Compound, System, Method, Remark, ²⁹Si a_iso [MHz], ²⁹Si anisotropic hyperfine parameter b (with A∥ = a + 2b) [MHz]
diamond cubic Si, "Pt_Si-C_Si pair, charge -1, spin 1/2, about Cs symmetry, nucleus: Si with 1 Pt at 2.34 Å and 3 Si at 2.36 to 2.41 Å, 2.34 Å from the atom with the most spin, mean of 2 alike", DD-PBE0 on HSE06 geometries, "rough, as it's sensitive to the k-mesh; the isotropic part lacks core polarization", -20.7, -3.73